* Ca1 O6 Pd1 Sb2 (R3), with the lattice vectors of CaPdBi2O6: hybrid DFT (HSE06) calculated electronic band gap 2.0 eV
* Sr2CaIn3Bi6 (C2/m): WC DOS near EF (about ±0.4 eV) 0.466 states/eV per atom
* D019 Ti3In (P63/mmc): vdW-DF-cx volume per atom 18 Å^3/atom
* Al2 In1 N4 Sc1 (P-4m2), 5 GPa: hybrid DFT (HSE06) calculated smallest direct gap 3.356 eV